First-principles data

crystal & symmetry & method & remark & formation energy [eV per atom] \\
\hline
TiMo$_{2}$Te$_{6}$ & No. 12 & rev-vdW-DF2 & - & -0.3 \\
Sc$_{3}$Cd$_{3}$As$_{3}$SeS$_{2}$ & No. 8 & r2SCAN & - & -1.0 \\
BaCs$_{2}$H$_{4}$ & No. 139 & WC & - & -0.4 \\
Si$_{4}$GeSn$_{3}$ & No. 38 & r2SCAN & - & 0.1 \\
In$_{4}$ZnN$_{4}$S & No. 160 & r2SCAN & - & -0.2 \\
W$_{3}$TaB$_{4}$ & No. 25 & HSE06 & doubtful: it includes the strain energy of another functional's geometry & -0.5 \\
Zn$_{5}$Mg & No. 189 & PET-OMat-S (machine-learned potential) & - & 0.0 \\
ScHf3Zr2 & P-62m & MS-B86bl & doubtful: it includes the strain energy of another functional's geometry & 0.0 \\